Computed values

At the r2SCAN level, Ca3Pt2Ge3 in Cmcm shows an interband contribution to ε$_{2}$ at 0.5 eV of 46, an interband contribution to ε$_{2}$ at 0.75 eV of 25, an interband contribution to ε$_{2}$ at 1 eV of 26, an interband contribution to ε$_{2}$ at 1.25 eV of 18, an interband contribution to ε$_{2}$ at 1.5 eV of 12 and an interband contribution to ε$_{2}$ at 2 eV of 12.
At the r2SCAN level, YZnSn in P6$_{3}$/mmc shows an interband contribution to ε$_{2}$ at 0.5 eV of 3.0, an interband contribution to ε$_{2}$ at 0.75 eV of 9.5, an interband contribution to ε$_{2}$ at 1 eV of 18, an interband contribution to ε$_{2}$ at 1.25 eV of 24, an interband contribution to ε$_{2}$ at 1.5 eV of 27 and an interband contribution to ε$_{2}$ at 2 eV of 26.